{"compound": "silicon-I", "system": "chlorine interstitial defect, charge 0, spin 1/2, about C2 symmetry, nucleus: Si with 4 Si at 2.34 to 2.36 Å, 5.43 Å from the atom with the most spin, mean of 2 alike", "method": "DD-PBE0 on HSE06 geometries", "remark": "the cell is far too small for this state; sensitive to the k-mesh; the isotropic part lacks core polarization", "isotropic ²⁹Si hyperfine coupling a [MHz]": -18.7, "axial ²⁹Si hyperfine coupling b (A∥ = a + 2b) [MHz]": -0.80}
{"compound": "3C-silicon carbide", "space_group": "F-43m, no. 216", "system": "molybdenum at the silicon position, 3C polytype, charge 0, spin 1, about Td symmetry, nucleus: Si with 4 C at 1.87 to 1.89 Å, 3.12 Å from the atom with the most spin, mean of 12 alike", "method": "PBEsol on HSE06 geometries", "remark": "the isotropic part lacks core polarization", "isotropic ²⁹Si hyperfine coupling a [MHz]": -25.6, "axial ²⁹Si hyperfine coupling b (A∥ = a + 2b) [MHz]": -1.40}